Calculated properties

gaseous MoMe5 by PBE0-D3(BJ) → dipole moment 1.32 D, HOMO energy -5.66 eV, computed HOMO-LUMO gap 4.33 eV, zero-point energy 464.7 kJ/mol, standard entropy at 298 K 448 J/(mol K), harmonic wavenumber of the strongest infrared band 3099 cm-1
gaseous Sb4O6 (SMILES [O]1[Sb]2[O][Sb]3[O][Sb]1[O][Sb]([O]2)[O]3), from the crystal with space group Fd-3m, 2 formula units per primitive cell by rev-vdW-DF2 → dipole moment 0.03 D, lowest harmonic wavenumber 118 cm-1, mean Sb-O bond length 1.982 Å
gaseous MoHCl2, name: dichlorohydridomolybdenum by ωB97M-V without VV10//ωB97X-D3(BJ) → dipole moment 1.53 D
gaseous La(thd)3, thd: 2,2,6,6-tetramethyl-3,5-heptanedionato by PBE0-D3(BJ) → dipole moment 0.10 D, HOMO energy -6.40 eV, computed HOMO-LUMO gap 5.19 eV, zero-point energy 2217.1 kJ/mol, standard entropy at 298 K 1148 J/(mol K), harmonic wavenumber of the strongest infrared band 1630 cm-1
gaseous VO(SiH3)Cl2 by ωB97X-D3(BJ) (remark: a species has a lower, rearranged form) → dipole moment 1.19 D
gaseous HfF4(OH2) by PBE0-D3(BJ) → dipole moment 4.74 D, HOMO energy -11.07 eV, computed HOMO-LUMO gap 9.96 eV, zero-point energy 86.8 kJ/mol, standard entropy at 298 K 398 J/(mol K), harmonic wavenumber of the strongest infrared band 394 cm-1
gaseous HfF3(NMe2), name: (dimethylamido)trifluorohafnium by ωB97M-V without VV10//ωB97X-D3(BJ) → dipole moment 2.75 D
isolated neutral In–Ir diatomic system, sign convention: + for a positive Ir end, state: lowest found by scalar-relativistic r2SCAN → dipole moment (0.4 Å apart) 1.14 D, dipole moment (0.45 Å apart) 0.81 D, dipole moment (0.5 Å apart) 1.89 D, dipole moment (0.6 Å apart) 0.53 D, dipole moment (0.7 Å apart) -0.29 D, dipole moment (0.8 Å apart) -0.01 D